PBE+U run on LiMn₂HgF₇ in Imma, orthorhombic finished: enthalpy of formation = -2.59 eV/atom
DFT (LDA) run on purple plague (AuAl₂) in Fm3̄m, cubic (remark: without LO-TO splitting) finished: top zone-centre optical mode = 272 cm^-1
MACE-MPA-0 (machine-learned potential) run on cubic zirconium mononitride, -1.5% biaxial strain in the (001) plane (remark: without LO-TO splitting) finished: top zone-centre optical mode = 446 cm^-1
PBE+D3 run on ZnGa₂S₄ (zinc thiogallate), two-dimensional (2D) nanosheet finished: average two-dimensional elastic modulus E2D = 108.8 N/m
GLLB-SC run on GeSi₃O₈ in C2, monoclinic finished: calculated direct band gap = 8.302 eV
DFT (PBEsol) run on FeB-type TiSi in Pnma, +1.6% uniaxial strain along [010] finished: DOS near EF (about ±0.2 eV) = 0.295 states/eV per atom, energy difference ΔE with respect to the unstrained lattice = 2.183 meV per atom, uniaxial stress (tension positive) = 3.451 GPa
SevenNet-l3i5+D3(BJ) (machine-learned potential) run on LaLuO3 in P3m1, +0.8% uniaxial strain along [0001] finished: V/N = 14.4 Å^3/atom
DFT (PBEsol) run on D022 TiAl3 in I4/mmm, at 4.5 GPa finished: basal-plane resistivity scaling figure of merit (ρ0λ) = 13.83 10⁻¹⁶ Ω m², c-axis resistivity scaling figure of merit (ρ0λ) = 14.72 10⁻¹⁶ Ω m²